First-principles data

rVV10+SOC gives a 2D sheet of UO$_2$F$_2$ [No. 166] (thickness of 4 layers) an IP of 8.88 eV.

HSE06+D3 predicts that a sheet of Ga2TeS [C2/m] (1 layer) has an avg. NN distance r$_{NN}$ of 2.422 Å, a distance between the outermost atomic planes of 5.199 Å, a cell parameter a of 3.854 Å and a b lattice parameter of 6.601 Å.

r2SCAN predicts that the (11$\bar{2}$0) AgCu$_4$Al$_3$ surface [No. 156] (film 5.5 angstroms in thickness) has an avg. NN distance r$_{NN}$ of 2.480 Å, a slab thickness between the outermost nuclei of 4.360 Å and a minimum nearest-neighbour distance of 2.381 Å.

vdW-DF-C09 gives the (101) Ag$_4$Cu surface [No. 87] (film 10.0 angstroms in thickness) a work function φ of 4.05 eV.

B3LYP gives a neutral vacant K site ($\mathrm{Va_{K}}$) in K$_2$BaMnV$_2$O$_8$ [No. 164] (supercell size: 28 atoms) a calculated maximum gap around the Fermi energy of 2.446 eV, a calculated highest occupied to lowest unoccupied eigenvalue gap of 2.446 eV, a total spin magnetic moment of the cell of 9 Bohr magnetons and a largest atomic spin magnetic moment of 4.343 Bohr magnetons.

DD-r²SCANH predicts that a neutral Rb-on-K antisite in RbKCa2Sb2 [P4mm] (24-atom cell) has a calculated maximum gap around the Fermi energy of 2.641 eV and a calculated highest occupied to lowest unoccupied eigenvalue gap of 2.641 eV.

PBEsol gives a neutral vacant Ni site ($\mathrm{Va_{Ni}}$) (next to 2 Ni, 3 Sb and 3 Sn) in Ni$_3$Sn$_2$Sb$_2$ [No. 1] (35-atom supercell, elemental reference states) a formation enthalpy of 0.72 eV.

PBEsol predicts that the (001) TaNb$_2$Ge$_6$ surface [No. 21] (film 13.5 angstroms in thickness) has a work function φ of 4.26 eV.

optPBE-vdW predicts that the (10$\bar{1}$1) BaMg$_2$Ag$_2$Ga$_2$ surface [No. 166] (film 3.9 angstroms in thickness) (remark: doubtful: it includes the strain energy of another functional's geometry) has a γ$_{surf}$ of 0.78 J/m^2.

r2SCAN predicts that a 2D sheet of NbSn$_2$S$_4$Se$_2$ [No. 12] (thickness of 2 layers) has a work function φ of 5.66 eV.

SCAN+rVV10 gives the (110) Mg$_3$PdIn surface [No. 12] (film 8.3 angstroms in thickness) (remark: doubtful: it includes the strain energy of another functional's geometry) a γ$_{surf}$ of 1.04 J/m^2.

PBEsol gives YbPdZn [No. 62] (remark: doubtful: the average over energy may be far from the value at the Fermi level itself, and can even change the other way) a density of states within about 0.4 eV of the Fermi energy of 3.673 states/eV per atom.